Computed values

compound; symmetry; system; theory; migration barrier for Si by vacancies along the easiest path, by a learned potential [eV]
NbSi; Cmcm; ion: Si, by: vacancy, directions: 1; a learned potential (on structures that it relaxed and DFT didn't); 0.70